formula & system & functional & remark & energy of substitutional C relative to the lowest-energy C configuration there [eV] & relative stability of the C interstitial (energy above the lowest-energy C state there) [eV] \\
\hline
C diffusion along the Σ9 (221)[1-10] symmetric tilt grain boundary in fcc Cu & - & RPBE & the same calculation in r2SCAN missed its lab check & 0.53 & 0.00 \\
C diffusion along the Σ7 (321)[-111] symmetric tilt grain boundary in bcc Mo & - & RPBE & the same calculation in r2SCAN missed its lab check & 1.26 & 0.00 \\
C diffusion along the coincidence interface of Cu(111) with N-terminated TiN(111) & matched at 4:3 surface cells, rotated by 30°, TiN strained by -2.4% and -2.4% & PBEsol & the same calculation in r2SCAN missed its lab check; an idealized interface & 0.00 & 0.11 \\
C diffusion along the coincidence interface of Mo(110) with Si-terminated 3C-SiC(111) & near-coincidence 6:5 cell, rotated through 19.5°, SiC layer under 2.3% and 0.2% in-plane strain & r2SCAN & this method missed its lab check; an idealized interface & 0.97 & 0.00 \\